* amorphous-phase Hf2Si2O5N2, reaction Hf-N + H2 → Hf-H + H-N of one molecule with one Hf-N bond, one bond chosen as representative, 2.46 Å long, coordination 5 O + 3 N at the attacked Hf and 1 Si + 3 Hf at the leaving N, angles to the bond at that N 94°, 94°, 127°: r²SCAN+rVV10 (remark: a learned potential made the glass) ZPVE contribution to the reactant-complex energy (w.r.t. the infinitely separated molecule and glass) 0.18 eV